First-principles data

With r2SCAN+rVV10, we obtain for HfMo2O5 (C2/c) a formation energy of -2.61 eV per atom.